At the GGA-PBEsol level, the point defect O_Cl (4-fold site) in Rb₂AgBiCl₆ [I4/m] (1 out of 18) shows an energy of substitution of 1.28 eV. According to WC, the (001) surface of Rb5ClI4 [Immm] (12.7 Å film) (remark: doubtful: it includes the strain energy of another functional's geometry) has a surface energy of 0.22 J/m^2. At the HSE level, a (100)-oriented film of Mo₂RuNi (~8 Å slab cut parallel to {110} of the tetragonal parent structure, with Pt occupying the outermost Ni sites) shows a calculated bandgap of 0.00 eV. At the EAM (force field) level, Ti₅Pt₃ [Cmmm] shows an arithmetic mean of the Voigt and Reuss shear moduli of 30.89 GPa, a VRH-averaged elastic modulus E of 86.13 GPa, a highest Γ-point phonon frequency of the simulation cell of 294.3 cm⁻¹, an isotropic Poisson ratio (VRH) of 0.394, a vL (polycrystal) of 4.127 km s⁻¹ and a polycrystalline shear wave velocity of 1.724 km s⁻¹. According to r²SCAN, a (101̄0)-oriented surface of Ta₂RuFe₃ [P6₃/mmc] (thickness t = 8.2 Å) has a WF of 4.33 eV. At the GGA-PBEsol level, Ca₃W₂N₆ [I4/mmm] shows an electronic density of states near the Fermi level (within about 0.4 eV) of 0.094 states/eV per atom, an arithmetic mean of the Voigt and Reuss shear moduli of 70.65 GPa, a VRH-averaged elastic modulus E of 183.3 GPa, a C11 of 272.8 GPa, a C12 of 150.5 GPa and a C13 of 82.15 GPa. At the r²SCAN level, the point defect Vac_Zr⁰ in ScHf₃Zr₂ [P6̄2m] (48-atom supercell) shows a mean radial shift ⟨Δr⟩ of the defect's first neighbours (negative if inward) of -0.012 Å and a maximum host-atom displacement Δr_max of 0.059 Å. At the r²SCAN level, CaAgNi₄ [I4̄m2] shows a bulk elastic modulus of 132 GPa. At the GGA-PBEsol level, UFe8Al4 [I4/mmm] (remark: doubtful) shows a cell length a of 8.378 Å and a length of lattice vector c of 4.698 Å. At the DFT-LDA level, a neutral Cu vacancy in Cs2RbK2CuSb2 [R-3m] (32-atom cell) (remark: doubtful: the moment doesn't fit the electron count, so bands are partly filled on this k-mesh) shows a cell spin magnetic moment of 0.800 μB and a highest spin moment of any atom of 0.104 μB. At the HSE12s level, Ba substituting for Sr in Sr2Ca2Au [C2/m] (1 in 12) (remark: doubtful: the cells may differ in a second way, such as a distortion that only some of them made, so their differences needn't come from the stated change) shows an electronic density of states near the Fermi level (within about 0.4 eV) of 0.864 states/eV per atom. At the PBEsol+DMFT level, the point defect Vac_Ni⁰ in NiSiP₂ [P4̄m2] (32-atom supercell) shows a highest long-lived on-site d-electron moment in the paramagnetic (PM) phase of 0.098 μB and a largest instantaneous d-electron local moment of 1.026 μB. At the HSE level, the (101) surface of IrNi4 [I4/m] (9.0 Å film) shows a calculated bandgap of 0.00 eV. At the HSE level, a (001)-oriented surface of ZnO [Pnma] (thickness t = 10.4 Å) shows a surface energy of 0.58 J/m^2. At the TASK level, Ti₃V₂C₅ [C2/m] shows an electronic density of states near the Fermi level (within about 0.4 eV) of 0.323 states/eV per atom. At the AM05 level, Zr₂VCu₃ [R3̄m] shows an electronic density of states near the Fermi level (within about 0.4 eV) of 1.101 states/eV per atom, a spin polarization near EF of 0.44 % and a highest spin moment of any atom of 0.549 μB.